Computed values

DD-r2SCAN predicts that the complex formed by lithium on the gallium site and an interstitial fluorine atom (Li_Ga–F_i) in wurtzite gallium(III) nitride (net spin 0 μB at charge -1 and 1 μB at charge -2) (remark: a lower electronic state was found; from an extrapolated curve; such values missed their lab check) has a lattice relaxation energy in charge state -2, starting from the relaxed structure of charge state -1 of 4.36 eV. RPBE//rev-vdW-DF2 gives the reaction SiCl4* → SiCl3* + Cl* on Si-terminated CoSi2(111) precovered with 9.0 Cl per nm² (1.12 nm² cell) (remark: the surface itself rearranges; the barrier may be too high, as the path starts above the reactants' lowest state; the saddle has no imaginary mode on a rigid slab; the layer rearranges into a higher form than its reference, and a lower one may exist; may include a further rebuilding of the surface; the saddle is mainly another motion than the bond's breaking; the reactant is unbound in this method, so this means little) a transition-state energy relative to the adsorbed reactant of 4.30 eV. rev-vdW-DF2 gives the reaction CH3C(O)CHC(CH2)O* → CH2C(O)CHC(CH2)O* + H* on Al/Ru-terminated RuAl(110) (remark: this method missed its lab check) a transition-state energy relative to the adsorbed reactant of 0.41 eV. rev-vdW-DF2 predicts that an ordered monolayer of the amine C4H11N (R-NH2 → RNH2*, R = butyl) on bare ZrN(100) surface (remark: this kind of calculation missed its lab check) has a most stable coverage by energy per molecule (among 3.18, 3.82 and 4.77) of 3.18 molecules/nm². r²SCAN predicts that an H atom (neighbours Ga at 1.65 Å (which has 3 O), Ga at 1.75 Å (4 O); nearest O at 2.49 and 2.52 Å; H at 2.28 Å) at an O vacancy holding two H (charge 0; as two H on metals; the missing O was bonded to 3 Ga; nearest metals Ga at 1.6 Å, Ga at 2.1 Å, Ga at 2.4 Å, In at 3.3 Å and Ga at 3.4 Å) in amorphous In-Ga oxide (In:Ga = 1:1) (remark: such values missed their lab check, which had only other elements; a learned potential made the glass; includes a lasting rearrangement of the glass) has a ²H quadrupolar coupling constant (C_Q) of 0.098 MHz and an EFG asymmetry parameter η of 0.05. r2SCAN+rVV10 predicts that (Zn, Ti) co-doped layered hexagonal AlN with 8.33% Zn and 8.33% Ti on the cation sites, layers held flat (clamped to the wurtzite phase's (0001) plane at +2% biaxial strain, one quasi-random Al40Zn4Ti4N48 cell) has a mean atomic charge of Al from Bader analysis of 2.53 e, a mean atomic charge of Zn from Bader analysis of 1.14 e, a mean atomic charge of Ti from Bader analysis of 2.06 e and a mean atomic charge of N from Bader analysis of -2.37 e. ωB97M-V//r2SCAN+rVV10 gives Zr(NMe2)4 adsorbed on a free monolayer of WSe2 (coverage 0.66 per nm², intact) (remark: not checked against measurements) an adsorbate binding energy E_b (more negative = stronger binding) of -0.93 eV. harmonic transition-state theory on RPBE//rev-vdW-DF2 gives the reaction Pt(CH3)3(Cp)* → Pt(CH2)(CH3)2(Cp)* + H* on Si-terminated PtSi(011) (axes b < a < c) precovered with 5.7 I per nm² (1.58 nm² cell) (remark: may be too fast, as any rise to the separated fragments isn't counted) a log10 of the reactive sticking coefficient at 300 °C, neglecting site blocking by the layer of -35.9. r2SCAN ΔSCF gives Hf on Si's site next to a vacancy of O in alpha-quartz SiO2 [P3221] (charge +2, atom: O with 1 Si at 1.61 Å and 1 Hf at 1.94 Å, 1.9 Å from the defect) (remark: such values missed their lab check; an unsure alignment) a ΔE_B(O 1s) relative to the perfect crystal of 0.41 eV and an O 1s initial-state CLS vs. defect-free bulk of 1.05 eV. BEEF-vdW on rescaled rev-vdW-DF2 geometries gives an atomic N adlayer on the Si-terminated IrSi(011) surface (axes b < a < c, 5.1 N atoms/nm²) (remark: the same calculation in rev-vdW-DF2 missed its lab check on pure metals; the layer reconstructs the surface, and other reconstructions may be lower; metastable, as a structure with two adatoms bonded lies lower) a mean adsorption energy per N atom, N taken from gaseous NH3 minus 3/2 H2, negative if exothermic of 1.68 eV. r²SCAN predicts that a Zn atom (bonded to 4 O; 3.35 Å from the defect) at interstitial H (charge +1; as a hydroxyl; nearest metals In at 2.7 Å, In at 2.8 Å, Zn at 2.9 Å, Zn at 2.9 Å and Ga at 3.1 Å) in a-InGaZnO (In:Ga:Zn = 1:1:2) (remark: not checked against measurements; a learned potential made the glass; without the cell's charged background, about 0.2 eV higher per unit of positive charge; with the core hole its sign may differ) has a Zn 1s binding energy shift in the initial-state approximation, relative to the Zn mean in the pristine film of -0.45 eV and an initial-state contribution to the Zn 1s binding energy shift, referenced to the same atom with no defect present of -0.04 eV. r²SCAN gives the complex formed by carbon on the oxygen site and magnesium on the zirconium site (C_O–Mg_Zr) in m-zirconium dioxide (charge -2, on the O site with 3 Zr at 2.05 to 2.16 Å, atom: Mg with 6 O at 2.03 to 2.32 Å, part of the defect) a net Bader charge on Mg in the ground state of 1.70 e. PBEsol ΔSCF on r2SCAN+rVV10 geometries predicts that a surface N atom (bonded to 2 H and Si, and to Zr of the adsorbate; 0.1 Å above the adsorbate-free surface's top heavy atom) beside the adsorbed product of the step N-Zr(NEtMe)3* + NH3 → N-Zr(NH2)(NEtMe)2* + HNEtMe (earlier: Zr(NEtMe)4 binds at N-H and loses NEtMe as HNEtMe) on β-Si3N4(0001) slab terminated by 6.0 NH2 and 6.0 NH per square nanometer of surface (coverage 0.67 per nm²) (remark: its lab check passed, but had no case like this; the product may have lower forms) has an E_B(N 1s) (adsorbate-free surface E_vac = 0, calibrated to one experimental line) of 402.51 eV and a ΔBE(N 1s) vs. the substrate peak of 1.96 eV. r2SCAN+rVV10 gives (0001)-oriented wurtzite Ga0.67Sc0.33N between short-circuited vanadium-terminated VN(111) electrodes (8 cation planes thick, ordered alloy with zigzag chains of the rarer cation, rock-salt VN strained to fit the film, single domain, at the interface that the polarization points toward) (remark: not checked against measurements; an interface reacted; the film reconstructed here) a number of contacts from film N to electrode V, normalized by interface area of 31.7 per nm², a shortest contact distance between film N and electrode V atoms of 1.99 angstrom, an average length of interfacial contacts between N atoms of the film and V atoms of the electrode of 2.03 angstrom, a number of contacts from film Ga to electrode V, normalized by interface area of 14.1 per nm², a shortest contact distance between film Ga and electrode V atoms of 2.56 angstrom and an average length of interfacial contacts between Ga atoms of the film and V atoms of the electrode of 2.84 angstrom. r²SCAN predicts that Au on Mo's site in Mo3Al [Pm-3n] (remark: not checked against measurements) has a heat of solution of gold (references: bulk Au and bulk Mo) of 1.83 eV. r2SCAN+rVV10 predicts that polar Pca2₁ ZrO2 containing Ho on 6.25% of cation sites together with compensating O-site vacancies on 1.56% of O sites (stress-free, one quasi-random Zr30Ho2O63 cell, uniform polarization reversal through the tetragonal structure) (remark: this method missed its lab check; real films switch at far lower fields) has an E_c,int from the path's maximum slope, forward direction of 7.6 MV/cm and an intrinsic E_c from the steepest slope of the path (backward) of 5.7 MV/cm. r²SCAN gives amorphous La2Si2O7 with one added Ir atom (charge +1, mean over cells) (remark: a learned potential made the glass) a Bader charge of iridium (Ir) at the saddle point of the diffusion hop of 0.43 e, a net spin moment at the migration saddle point of 0.0 μ_B, a nearest-neighbour distance of Ir at the migration saddle point of 1.92 angstrom and an E_strain(TS) of the amorphous host, migration of 3.25 eV. r2SCAN+rVV10 gives (Mg, Zr) co-doped layered hexagonal AlN with 16.7% Mg and 16.7% Zr on the cation sites, layers held flat (clamped to the wurtzite phase's (0001) plane at -2% biaxial strain, one quasi-random Al32Mg8Zr8N48 cell) a mean atomic charge of Al from Bader analysis of 2.52 e, a mean atomic charge of Mg from Bader analysis of 1.69 e, a mean atomic charge of Zr from Bader analysis of 2.27 e and a mean atomic charge of N from Bader analysis of -2.34 e. r²SCAN gives monoclinic (P21/c) HfO2 with Si on 6.25% of the cation sites and Ti on 6.25% of the cation sites (stress-free, one quasi-random Hf28Si2Ti2O64 cell) (remark: not checked against measurements; the polar phase is strongly distorted; a more distorted form of the stress-free monoclinic phase is lower) a total energy relative to the ferroelectric orthorhombic phase (Pca21) of -38.7 meV per formula unit. LAK on r2SCAN geometries predicts that an O atom (bonded to 3 Ga at 1.86 to 1.96 Å) in a-GaZnO (Ga:Zn = 5:1) (defect-free, quenched sample 7) (remark: such values missed their lab check; a learned potential made the glass) has a C_Q (e²qQ/h) of ¹⁷O of 6.55 MHz. HSE gives the complex formed by lanthanum on the hafnium site and lanthanum on the hafnium site (La_Hf–La_Hf) in monoclinic hafnia [No. 14] (charge -1, spin 1/2, about C1 symmetry, nucleus: Hf with 7 O at 2.05 to 2.24 Å, 2.15 Å from the atom with the most spin) (remark: this charge is never the stable one; the isotropic part lacks core polarization) a ¹⁷⁷Hf isotropic hyperfine parameter a_iso of -18.4 MHz and a ¹⁷⁷Hf dipolar HFC A_dip (A∥ = A_iso + 2A_dip) of -0.66 MHz. DD-r2SCAN predicts that the complex formed by boron on the magnesium site and scandium on the magnesium site (B_Mg–Sc_Mg) in rock-salt magnesia (in its lowest form at each charge) (remark: not checked against measurements) has a lowest principal value of the force dipole tensor at defect charge q = +2, Fermi level at the top of the valence band (positive when it dilates the crystal) of 6.7 eV, a P_2 (principal elastic dipole components ordered P_1 ≤ P_2 ≤ P_3, positive = expansive), q = +2, E_F = E_VBM of 6.8 eV and a largest elastic dipole eigenvalue at charge +2, Fermi energy at the valence-band maximum (positive if the lattice expands) of 12.9 eV. HSE06 on r2SCAN geometries predicts that an extra Ga atom in amorphous Al3O3N (charge 0, mean over cells' lowest sites) (remark: not checked against measurements; a learned potential made the glass; charge or spin leaves the guest in some cells; an electronic state is unsure) has a solution energy relative to a free Ga atom of 0.44 eV. harmonic transition-state theory on RPBE//rev-vdW-DF2 gives the reaction AlH2(acac)* → AlH(acac)* + H* on Al-terminated NiAl(100) (acac: acetylacetonate) a base-10 logarithm of the per-site reverse rate constant in s⁻¹ at 300 °C and unit coverages of 10.3 and a log10 of the reaction probability per gas-surface collision at 300 °C of 0.0. r2SCAN with semicore states predicts that an O atom (bonded to 4 Zn at 1.94 to 2.04 Å) in a-InZnO (In:Zn = 1:2) (defect-free, quenched sample 7) (remark: such values missed their lab check; a learned potential made the glass; the sign means little, as η is near 1) has a C_Q (e²qQ/h) of ¹⁷O of 1.21 MHz. r²SCAN predicts that decohesion at a (10-10) layer of antimony atoms substituting for nitrogen in AlN (aluminum nitride) [No. 186] (wurtzite structure, 1.62 Sb per nm² or 1 per 4 primitive cells of the plane, neutral cell, cut between atomic planes 1.79 Å apart, with Al and N outermost on both sides) (remark: not checked against measurements) has a change in unrelaxed cleavage energy per Sb atom with respect to the pristine crystal of -3.67 eV, a σ_max of the rigid traction–separation curve of 39.2 GPa and a relative change in peak traction with respect to the pure crystal of -11.9 %. PBEsol ΔSCF on r2SCAN+rVV10 geometries gives an F atom (bonded to 2 In of the surface) of reacted ClF3 (split into Cl (on As and In), F (on Ga), F (on In) and F (on Ga and In)) on bare In0.5Ga0.5As(110) surface (coverage 0.69 per nm²) (remark: its lab check passed, but had no case like this; the alloy is an ordered stand-in; other products may be lower) an E_B(F 1s) (adsorbate-free surface E_vac = 0, calibrated to one experimental line) of 688.86 eV. HSE gives W on Ga's site in zinc-blende GaAs [F-43m] (in its lowest form at each charge) a diagonal component of the isotropic elastic dipole tensor, P_11 = P_22 = P_33 (charge state +1, E_F at VBM, positive for lattice expansion) of 2.3 eV. r2SCAN+rVV10 gives (Er, F) co-doped anatase TiO2 (1 Er_Ti + 1 F_O in 16 f.u.) (lowest arrangement found, stress-free, space group Pm) (remark: not checked against measurements) a shortest lattice parameter of 3.780 angstrom, an intermediate lattice parameter of 3.800 angstrom, a length of the longest cell axis of 9.737 angstrom, a formula unit volume V_fu of 34.96 Å³ and a maximum displacement from an ideal lattice site of 0.56 angstrom. PBEsol on r2SCAN+rVV10 geometries predicts that (111)-oriented polar orthorhombic ZrO2 (space group Pca2_1) between short-circuited (0001)-oriented rhenium electrodes (6 cation planes thick, hcp Re strained to fit the film, abrupt single-domain model, polarization counted from cubic fluorite) (remark: not checked against measurements) has a through-thickness electric field in the film (positive along P, negative against it) of -1.2 MV/cm. HSE predicts that a Si vacancy near the interface of nitrided SiO2 on the polar faces of 4H-SiC (5.8 Å into the 4H-SiC from interface 1, the Si face, (0001), of 4H-SiC against nitrided SiO2, at a site bonded to 4 C) (remark: one site in one model; the defect moves or rebonds away from this site; this method missed its lab check) has a spacing of the (q/q−1) and (q+1/q) charge transition levels, U_eff = ε(q/q−1) − ε(q+1/q), at q = -1 of 0.21 eV. RPBE//rev-vdW-DF2 gives the reaction Hf(NH2)CpCl* → HfCpCl* + NH2* on Hf/N-terminated HfN(100) a transition-state energy relative to the adsorbed reactant of 1.03 eV.